First-principles data

Q: What does DFT-PBEsol give for ordered Cs$_{0.5}$K$_{0.5}$NaSe (P4mm, tetragonal)?
A: The elastic stiffness coefficient c$_{13}$ is 16.77 GPa, the elastic stiffness coefficient c$_{33}$ is 30.51 GPa, the elastic stiffness coefficient c$_{44}$ is 7.54 GPa, the VRH Poisson's ratio is 0.302, the longitudinal acoustic velocity (polycrystalline average) is 3.162 km/s and the transverse elastic wave velocity in the polycrystal is 1.684 km/s.

Q: What does DFT-PBEsol give for CaN$_2$ (calcium diazenide) (I4/mmm, tetragonal)?
A: The elastic stiffness coefficient c$_{13}$ is 30.49 GPa, the elastic stiffness coefficient c$_{33}$ is 361.4 GPa, the elastic stiffness coefficient c$_{44}$ is 22.26 GPa, the VRH Poisson's ratio is 0.296, the longitudinal acoustic velocity (polycrystalline average) is 7.039 km/s and the transverse elastic wave velocity in the polycrystal is 3.791 km/s.

Task: estimate the DFT-PBEsol result for CsMg4Bi3 (P4/mmm).
Answer: elastic stiffness coefficient c$_{13}$ 11.36 GPa, elastic stiffness coefficient c$_{33}$ 29.18 GPa, elastic stiffness coefficient c$_{44}$ 11.50 GPa, VRH Poisson's ratio 0.232, longitudinal acoustic velocity (polycrystalline average) 2.740 km/s and transverse elastic wave velocity in the polycrystal 1.619 km/s

Q: What does DFT-PBEsol give for SrBe$_2$P$_2$ (P-3m1, trigonal)?
A: The elastic stiffness coefficient c$_{13}$ is 38.13 GPa, the elastic stiffness coefficient c$_{33}$ is 181.3 GPa, the elastic stiffness coefficient c$_{44}$ is 44.83 GPa, the VRH Poisson's ratio is 0.223, the longitudinal acoustic velocity (polycrystalline average) is 6.825 km/s and the transverse elastic wave velocity in the polycrystal is 4.074 km/s.

Task: estimate the SOGGA result for Zn$_2$ScSn (P4/mmm, tetragonal).
Answer: elastic stiffness coefficient c$_{13}$ 48.86 GPa, elastic stiffness coefficient c$_{33}$ 146.8 GPa, elastic stiffness coefficient c$_{44}$ 61.74 GPa, VRH Poisson's ratio 0.226, longitudinal acoustic velocity (polycrystalline average) 4.894 km/s and transverse elastic wave velocity in the polycrystal 2.913 km/s

Task: estimate the DFT-HSE06 result for PdNi$_2$Al (P4/mmm, tetragonal).
Answer: elastic stiffness coefficient c$_{13}$ 100.5 GPa, elastic stiffness coefficient c$_{33}$ 203.8 GPa, elastic stiffness coefficient c$_{44}$ 82.10 GPa, max. atomic spin moment m$_s$ 0.773 Bohr magnetons, VRH Poisson's ratio 0.318 and longitudinal acoustic velocity (polycrystalline average) 5.420 km/s

Q: What does DFT-PBEsol give for In$_5$AlP$_6$ (R3, rhombohedral)?
A: The elastic stiffness coefficient c$_{13}$ is 38.23 GPa, the elastic stiffness coefficient c$_{33}$ is 136.9 GPa, the elastic stiffness coefficient c$_{44}$ is 27.71 GPa, the VRH Poisson's ratio is 0.293, the Vickers hardness (empirical model) is 5.058 GPa and the longitudinal acoustic velocity (polycrystalline average) is 5.064 km/s.

Task: estimate the rev-vdW-DF2 result for TePBr (P3m1, trigonal).
Answer: elastic stiffness coefficient c$_{13}$ 16.41 GPa, elastic stiffness coefficient c$_{33}$ 36.88 GPa, elastic stiffness coefficient c$_{44}$ 15.43 GPa and VRH Poisson's ratio 0.241

Task: estimate the DFT-PBEsol result for GaAl$_6$As$_5$P$_2$ (R3m, rhombohedral).
Answer: elastic stiffness coefficient c$_{13}$ 39.51 GPa, elastic stiffness coefficient c$_{33}$ 148.5 GPa, elastic stiffness coefficient c$_{44}$ 36.72 GPa, VRH Poisson's ratio 0.267, Vickers hardness (empirical model) 6.319 GPa and longitudinal acoustic velocity (polycrystalline average) 6.060 km/s

Task: estimate the DFT-r2SCAN result for AgCu$_2$Al (P-6m2, hexagonal).
Answer: elastic stiffness coefficient c$_{13}$ 79.76 GPa, elastic stiffness coefficient c$_{33}$ 224.1 GPa, elastic stiffness coefficient c$_{44}$ 41.37 GPa, VRH Poisson's ratio 0.323, longitudinal acoustic velocity (polycrystalline average) 4.992 km/s and transverse elastic wave velocity in the polycrystal 2.554 km/s

Task: estimate the DFT-HSE06 result for Ba2Ag2AsP (P-6m2).
Answer: elastic stiffness coefficient c$_{13}$ 25.31 GPa, elastic stiffness coefficient c$_{33}$ 72.87 GPa, elastic stiffness coefficient c$_{44}$ 29.26 GPa, VRH Poisson's ratio 0.230, longitudinal acoustic velocity (polycrystalline average) 3.956 km/s and transverse elastic wave velocity in the polycrystal 2.344 km/s

Q: What does DFT-PBEsol give for NaLaSe$_2$ (P-3m1, trigonal)?
A: The elastic stiffness coefficient c$_{13}$ is 11.81 GPa, the elastic stiffness coefficient c$_{33}$ is 59.11 GPa, the elastic stiffness coefficient c$_{44}$ is 10.31 GPa, the VRH Poisson's ratio is 0.282, the longitudinal acoustic velocity (polycrystalline average) is 3.466 km/s and the transverse elastic wave velocity in the polycrystal is 1.909 km/s.

Q: What does DFT-PBEsol give for Ba4AsTe2I (I4/mmm)?
A: The elastic stiffness coefficient c$_{13}$ is 9.67 GPa, the elastic stiffness coefficient c$_{33}$ is 62.38 GPa, the elastic stiffness coefficient c$_{44}$ is 10.20 GPa, the VRH Poisson's ratio is 0.268, the longitudinal acoustic velocity (polycrystalline average) is 3.183 km/s and the transverse elastic wave velocity in the polycrystal is 1.793 km/s.

Q: What does DFT-PBEsol give for Cu$_3$TaS$_3$Te (R3m, rhombohedral)?
A: The elastic stiffness coefficient c$_{13}$ is 32.07 GPa, the elastic stiffness coefficient c$_{33}$ is 77.35 GPa, the elastic stiffness coefficient c$_{44}$ is 35.41 GPa, the VRH Poisson's ratio is 0.239, the longitudinal acoustic velocity (polycrystalline average) is 3.771 km/s and the transverse elastic wave velocity in the polycrystal is 2.210 km/s.

Task: estimate the DFT-HSE06 result for AgHf$_2$Ti (P4/mmm, tetragonal).
Answer: elastic stiffness coefficient c$_{13}$ 92.73 GPa, elastic stiffness coefficient c$_{33}$ 160.1 GPa, elastic stiffness coefficient c$_{44}$ 73.52 GPa, VRH Poisson's ratio 0.279, longitudinal acoustic velocity (polycrystalline average) 4.210 km/s and transverse elastic wave velocity in the polycrystal 2.332 km/s

Q: What does DFT (LDA) give for Bi$_4$Sb$_2$Se$_3$ (P-3m1, trigonal)?
A: The elastic stiffness coefficient c$_{13}$ is 35.83 GPa, the elastic stiffness coefficient c$_{33}$ is 69.40 GPa, the elastic stiffness coefficient c$_{44}$ is 46.08 GPa and the VRH Poisson's ratio is 0.238.

Task: estimate the DFT-PBEsol result for MgAgZn$_2$ (I4/mmm, tetragonal).
Answer: elastic stiffness coefficient c$_{13}$ 70.55 GPa, elastic stiffness coefficient c$_{33}$ 97.57 GPa, elastic stiffness coefficient c$_{44}$ 47.39 GPa, polarization-averaged intraband plasma energy 7.370 eV, bare in-plane plasma frequency ω$_p$,ab 7.979 eV and ħω_p,c 5.970 eV

Task: estimate the HSE12s result for Hf2CuSn (P4/mmm).
Answer: elastic stiffness coefficient c$_{13}$ 96.30 GPa, elastic stiffness coefficient c$_{33}$ 161.0 GPa, elastic stiffness coefficient c$_{44}$ 84.43 GPa, VRH Poisson's ratio 0.316, longitudinal acoustic velocity (polycrystalline average) 3.937 km/s and transverse elastic wave velocity in the polycrystal 2.040 km/s

Task: estimate the rev-vdW-DF2 result for Ti$_2$Pt (I4/mmm, tetragonal).
Answer: elastic stiffness coefficient c$_{13}$ 132.7 GPa, elastic stiffness coefficient c$_{33}$ 221.5 GPa, elastic stiffness coefficient c$_{44}$ 101.2 GPa, VRH Poisson's ratio 0.310, longitudinal acoustic velocity (polycrystalline average) 5.132 km/s and transverse elastic wave velocity in the polycrystal 2.695 km/s

Task: estimate the HSE06+D3(BJ) result for ordered In$_{0.5}$Ga$_{0.5}$S (R3m, rhombohedral).
Answer: elastic stiffness coefficient c$_{13}$ 14.67 GPa, elastic stiffness coefficient c$_{33}$ 46.41 GPa, elastic stiffness coefficient c$_{44}$ 13.53 GPa and VRH Poisson's ratio 0.251

Q: What does vdW-DF2 give for KInH$_2$F$_4$ (I422, tetragonal)?
A: The elastic stiffness coefficient c$_{13}$ is 20.44 GPa, the elastic stiffness coefficient c$_{33}$ is 53.37 GPa, the elastic stiffness coefficient c$_{44}$ is 7.42 GPa, the VRH Poisson's ratio is 0.342, the longitudinal acoustic velocity (polycrystalline average) is 3.809 km/s and the transverse elastic wave velocity in the polycrystal is 1.868 km/s.

Task: estimate the DFT-PBEsol result for PbSc$_2$GeO$_6$ (R3, rhombohedral).
Answer: elastic stiffness coefficient c$_{13}$ 100.7 GPa, elastic stiffness coefficient c$_{33}$ 220.2 GPa, elastic stiffness coefficient c$_{44}$ 53.65 GPa, VRH Poisson's ratio 0.328, longitudinal acoustic velocity (polycrystalline average) 6.088 km/s and transverse elastic wave velocity in the polycrystal 3.081 km/s

Task: estimate the DFT-HSE06 result for Cu$_2$AuIn (P4/mmm, tetragonal).
Answer: elastic stiffness coefficient c$_{13}$ 104.4 GPa, elastic stiffness coefficient c$_{33}$ 127.2 GPa, elastic stiffness coefficient c$_{44}$ 66.46 GPa, VRH Poisson's ratio 0.350, longitudinal acoustic velocity (polycrystalline average) 3.775 km/s and transverse elastic wave velocity in the polycrystal 1.814 km/s

Q: What does DFT-PBEsol give for Sc$_2$TiZn (P4/mmm, tetragonal)?
A: The elastic stiffness coefficient c$_{13}$ is 67.79 GPa, the elastic stiffness coefficient c$_{33}$ is 110.1 GPa, the elastic stiffness coefficient c$_{44}$ is 64.98 GPa, the VRH Poisson's ratio is 0.279, the longitudinal acoustic velocity (polycrystalline average) is 5.519 km/s and the transverse elastic wave velocity in the polycrystal is 3.057 km/s.

Q: What does DFT-PBEsol give for KCuAl$_2$Se$_4$ (I-4, tetragonal)?
A: The elastic stiffness coefficient c$_{13}$ is 40.61 GPa, the elastic stiffness coefficient c$_{33}$ is 32.07 GPa, the elastic stiffness coefficient c$_{44}$ is 10.37 GPa, the VRH Poisson's ratio is 0.423, the longitudinal acoustic velocity (polycrystalline average) is 3.431 km/s and the transverse elastic wave velocity in the polycrystal is 1.250 km/s.

Task: estimate the DFT-PBEsol result for CaYPt$_2$ (P4/mmm, tetragonal).
Answer: elastic stiffness coefficient c$_{13}$ 64.61 GPa, elastic stiffness coefficient c$_{33}$ 129.5 GPa, elastic stiffness coefficient c$_{44}$ 39.36 GPa, VRH Poisson's ratio 0.314, longitudinal acoustic velocity (polycrystalline average) 3.662 km/s and transverse elastic wave velocity in the polycrystal 1.907 km/s

Q: What does HISS give for MgAg$_2$SiS$_4$ (I-4, tetragonal)?
A: The elastic stiffness coefficient c$_{13}$ is 54.17 GPa, the elastic stiffness coefficient c$_{33}$ is 77.74 GPa, the elastic stiffness coefficient c$_{44}$ is 25.26 GPa, the VRH Poisson's ratio is 0.358, the longitudinal acoustic velocity (polycrystalline average) is 4.823 km/s and the transverse elastic wave velocity in the polycrystal is 2.268 km/s.

Task: estimate the DFT-PBEsol result for Ta$_2$CrMn (P4/mmm, tetragonal).
Answer: elastic stiffness coefficient c$_{13}$ 149.7 GPa, elastic stiffness coefficient c$_{33}$ 444.0 GPa, elastic stiffness coefficient c$_{44}$ 73.55 GPa, VRH Poisson's ratio 0.329, longitudinal acoustic velocity (polycrystalline average) 5.217 km/s and transverse elastic wave velocity in the polycrystal 2.634 km/s

Q: What does DFT-PBEsol give for WAl (P-6m2, hexagonal)?
A: The elastic stiffness coefficient c$_{13}$ is 109.5 GPa, the elastic stiffness coefficient c$_{33}$ is 400.2 GPa, the elastic stiffness coefficient c$_{44}$ is 103.5 GPa and the VRH Poisson's ratio is 0.397.

Task: estimate the DFT-PBEsol result for Rh$_2$PtIn (P4/mmm, tetragonal).
Answer: elastic stiffness coefficient c$_{13}$ 199.8 GPa, elastic stiffness coefficient c$_{33}$ 278.4 GPa, elastic stiffness coefficient c$_{44}$ 127.7 GPa, polarization-averaged intraband plasma energy 5.585 eV, bare in-plane plasma frequency ω$_p$,ab 5.439 eV and ħω_p,c 5.865 eV

Q: What does DFT-HSE06 give for Ca$_3$Al$_2$O$_6$ (tricalcium aluminate) (I4/mmm, tetragonal)?
A: The elastic stiffness coefficient c$_{13}$ is 64.91 GPa, the elastic stiffness coefficient c$_{33}$ is 274.0 GPa, the elastic stiffness coefficient c$_{44}$ is 79.13 GPa and the VRH Poisson's ratio is 0.277.

Q: What does HISS give for ZrLiSi (P-6m2, hexagonal)?
A: The elastic stiffness coefficient c$_{13}$ is 71.29 GPa, the elastic stiffness coefficient c$_{33}$ is 194.5 GPa, the elastic stiffness coefficient c$_{44}$ is 100.0 GPa, the VRH Poisson's ratio is 0.187, the longitudinal acoustic velocity (polycrystalline average) is 7.184 km/s and the transverse elastic wave velocity in the polycrystal is 4.457 km/s.